Calculated properties

HISS predicts that Y3FeMg5 (space group P-62m) (remark: not the ground state) has a theoretical band gap Eg of 0.0 eV.